Computed values

crystal	space group	system	theory	remark	substitution energy E_sub [eV]
CaSi3	I4/mmm	Mg substituting for Ca (17-fold site), 1 in 16	HSE	doubtful: it includes the strain energy of another functional's geometry	1.8
Hf2MnIr	Fm-3m	point defect Ni_{Ir}, substituted fraction x = 1/8	HSE	doubtful: it includes the strain energy of another functional's geometry	1.8
V4SnC2Se	P-6m2	Si substituting for C, 1 in 8	PET-MAD-S 1.6 (machine-learned potential)	-	2.0
SrSnO3	R-3c	Pb substituting for Sn, 1 in 8	GGA-PBEsol	-	2.8
Cr3Si-type V3Ni	-	point defect Pb_{Ni}, substituted fraction x = 1/8	r²SCAN	-	2.4
CaCo2Ga3	Cmcm	point defect Li_{Ga} (9-fold site), substituted fraction x = 1/12	GGA-PBEsol	-	1.0
Sr2Pd4InAs3	C222	point defect Na_{Sr}, substituted fraction x = 1/6	SevenNet-l3i5 (machine-learned potential)	-	1.6
LuTaO4	C2/m	point defect N_{O} (next to 1 Lu and 2 Ta), substituted fraction x = 1/24	MACE-MPA-0 (machine-learned potential)	-	4.6
AgZn2InTe4	I-42m	point defect Cu_{Zn}, substituted fraction x = 1/8	r²SCAN	-	1.2
SnGeBi2Te5	R3m	point defect Cl_{Te} (next to 6 Bi), substituted fraction x = 1/20	r2SCAN+rVV10	-	-0.5
Hf2Rh	Fd-3m	Ti substituting for Hf (6-fold site), 1 in 16	GGA-PBEsol	-	0.0
UIn3	Pm-3m	point defect Si_{In}, substituted fraction x = 1/24	GGA-PBEsol	-	0.0
Ni8Ge	I4/mmm	point defect Cu_{Ni} (next to 1 Ge and 11 Ni), substituted fraction x = 1/24	r²SCAN	-	0.2
Ba2LaCu3O7	P4mm	Br substituting for O (site 3 of 4), 1 in 28	GGA-PBEsol	doubtful	2.8
LaBiTe	P4/nmm	point defect P_{Te}, substituted fraction x = 1/8	r²SCAN	-	1.9
La6In2C	Fm-3m	point defect Cd_{In}, substituted fraction x = 1/8	HSE	doubtful: the cells may differ in a second way, such as a distortion that only some of them made, so their differences needn't come from the stated change	0.9
Hf6PtAl2	P-62m	point defect Ge_{Al}, substituted fraction x = 1/6	GGA-PBEsol	-	-0.9
BaGe7P12	R-3	point defect Sn_{Ge} (6-fold site), substituted fraction x = 1/14	r²SCAN	-	-0.3
Zr4Co7Ge6	Im-3m	point defect Ag_{Zr}, substituted fraction x = 1/8	PET-OMAD-S (machine-learned potential)	-	3.1
Sc2InN3	Pmmm	point defect Cd_{In}, substituted fraction x = 1/4	r²SCAN	-	1.8
Sr5Ga5Bi	P-6m2	point defect In_{Bi}, substituted fraction x = 1/4	GGA-PBEsol	-	1.1
CdSn5Te6	C2/m	point defect Bi_{Sn} (site 1 of 3), substituted fraction x = 1/15	r²SCAN	doubtful	0.4
CsRbZn2P2	P-3m1	K substituting for Cs, 1 in 4	DFT-LDA	-	0.2
Y4IrIn	F-43m	point defect Ag_{Ir}, substituted fraction x = 1/4	r²SCAN	-	1.8